At the hybrid DFT (HSE06) level, CaInSb (Cmcm) shows a calculated energy band gap of 0.00 eV.
At the hybrid DFT (HSE06) level, Be15HgGe16P32 (P-4) shows a calculated energy band gap of 1.56 eV.
According to hybrid DFT (HSE06), AgInTeSe (I212121) has a calculated energy band gap of 0.92 eV.
At the hybrid DFT (HSE06) level, CaB<sub>4</sub>O<sub>6</sub>F<sub>2</sub> (P-1) shows a calculated energy band gap of 7.73 eV.
According to DFT (r2SCAN), PrAuIn (P-62m) (remark: 4f levels left out) has a calculated energy band gap of 0.00 eV.
According to hybrid DFT (HSE06), ordered AgIn<sub>0.5</sub>Ga<sub>0.5</sub>O<sub>2</sub> (P2/m) has a calculated energy band gap of 1.67 eV.
According to HSEsol, Ca<sub>8</sub>La<sub>8</sub>Fe<sub>8</sub>Sn<sub>7</sub>RuO<sub>48</sub> (P1) has a calculated energy band gap of 2.03 eV.
According to hybrid DFT (HSE06), Y3ONS2 (C2/m) has a calculated energy band gap of 3.26 eV.